Computed values

Calculations on Li₂BeSnSe₄ in I-4 (at 1 gigapascals) with hybrid DFT (HSE06) yield an a of 5.789 Å, a cell parameter along the c axis of 10.68 Å, a ρ of 4.245 g/cm^3, an average nearest-neighbor distance ⟨dNN⟩ of 2.339 Å, a minimum first-shell distance around Sn of 2.531 Å and a longest Sn–neighbour distance in the first coordination sphere of 2.531 Å.